Computed values

Ag2HgGeTeSe3 [P1] was studied in r2SCAN, where its magnetic moment per atom equals 0.0 Bohr magnetons per atom.

AgBi [No. 194] was studied in r2SCAN+rVV10, where its magnetic moment per atom equals 0.0 Bohr magnetons per atom.

InGaS3 [No. 36] was studied in HSE06+D3, where its magnetic moment per atom equals 0.0 Bohr magnetons per atom.

Within r2SCAN+rVV10, L10 PtZn [P4/mmm] is found to have a magnetic moment per atom of 0.0 Bohr magnetons per atom.

Within r2SCAN, CaPtGe [No. 198] is found to have a magnetic moment per atom of 0.0 Bohr magnetons per atom.

Within r2SCAN+rVV10, CaAg2SnS4 [No. 121] is found to have a magnetic moment per atom of 0.0 Bohr magnetons per atom.

Gd3NSe3 [No. 62] was studied in r2SCAN+rVV10, where its magnetic moment per atom equals 0.0 Bohr magnetons per atom.

MnAu [No. 123] was studied in r2SCAN, where its magnetic moment per atom equals 0.0 Bohr magnetons per atom.